First-principles data

| compound | space group | theory | net magnetic moment μ [μ_B/atom] |
|---|---|---|---|
| V2H | P42, tetragonal | r²SCAN | 0.00 |
| orthorhombic CsPbBr3 | Pnma | GGA-PBE | 0.00 |
| Ta2BTe2 | P-3m1, trigonal | r²SCAN+rVV10 | 0.00 |
| Cs2PdP2 | Cmcm, orthorhombic | r²SCAN | 0.00 |
| Cs3Bi2Cl9 | R-3m, rhombohedral | r²SCAN+rVV10 | 0.00 |
| Cs3IO4 | Imm2, orthorhombic | r²SCAN+rVV10 | 0.00 |
| Co2NiPtN | P4/mmm, tetragonal | GGA-PBE | 0.80 |
| ZrNi4Ru | F-43m, cubic | GGA-PBEsol | 0.33 |